{"formula": "amorphous Sr49Ti44Ta7 oxide", "xc": "r²SCAN with HSE06's shift", "remark": "a learned potential made the glass", "theoretical Tauc band gap [eV]": 4.68, "index of refraction (n) for 633 nm light": 1.971}
{"formula": "amorphous Sb27As17Te50Se6", "xc": "r²SCAN with HSE06's shift", "remark": "a learned potential made the glass; this method failed a lab check: Tauc gap, between like materials", "theoretical Tauc band gap [eV]": 0.708}
{"formula": "amorphous Hf-Al-Zr-O (cation ratio Hf:Al:Zr = 67:27:6)", "xc": "r²SCAN with HSE06's shift", "remark": "a learned potential made the glass", "theoretical Tauc band gap [eV]": 5.48, "index of refraction (n) for 633 nm light": 2.039}
{"formula": "amorphous Zr52Ti33La15 oxide", "xc": "r²SCAN with HSE06's shift", "remark": "a learned potential made the glass", "theoretical Tauc band gap [eV]": 4.42, "index of refraction (n) for 633 nm light": 2.246}
{"formula": "amorphous Nb-Ti-O (cation ratio Nb:Ti = 54:46)", "xc": "r²SCAN with HSE06's shift", "remark": "a learned potential made the glass", "theoretical Tauc band gap [eV]": 4.14, "index of refraction (n) for 633 nm light": 2.290}
{"formula": "amorphous W-Pb-Te-O (cation ratio W:Pb:Te = 40:36:24)", "xc": "r²SCAN with HSE06's shift", "remark": "a learned potential made the glass", "theoretical Tauc band gap [eV]": 3.83, "index of refraction (n) for 633 nm light": 2.167}
{"formula": "amorphous Hf-Ti-Al-O (cation ratio Hf:Ti:Al = 67:23:10)", "xc": "r²SCAN with HSE06's shift", "remark": "a learned potential made the glass", "theoretical Tauc band gap [eV]": 4.30, "index of refraction (n) for 633 nm light": 2.140}
{"formula": "amorphous Hf-Ti-Zr-Y-O (cation ratio Hf:Ti:Zr:Y = 31:27:27:15)", "xc": "r²SCAN with HSE06's shift", "remark": "a learned potential made the glass", "theoretical Tauc band gap [eV]": 4.34, "index of refraction (n) for 633 nm light": 2.205}
{"formula": "amorphous Si28Te58Se14", "xc": "r²SCAN with HSE06's shift", "remark": "a learned potential made the glass; this method failed a lab check: Tauc gap, between like materials", "theoretical Tauc band gap [eV]": 1.18}
{"formula": "amorphous Zn-Ga-W-In-O (cation ratio Zn:Ga:W:In = 36:33:17:14)", "xc": "r²SCAN with HSE06's shift", "remark": "a learned potential made the glass", "theoretical Tauc band gap [eV]": 3.62, "index of refraction (n) for 633 nm light": 1.956}
{"formula": "amorphous Sn-W-Ga-O (cation ratio Sn:W:Ga = 79:13:8)", "xc": "r²SCAN with HSE06's shift", "remark": "a learned potential made the glass", "theoretical Tauc band gap [eV]": 3.06, "index of refraction (n) for 633 nm light": 2.034}
{"formula": "amorphous Sb-Se-Ga (38 at.% Se and 5 at.% Ga, balance Sb)", "xc": "r²SCAN with HSE06's shift", "remark": "a learned potential made the glass; this method failed a lab check: Tauc gap, between like materials", "theoretical Tauc band gap [eV]": 0.582}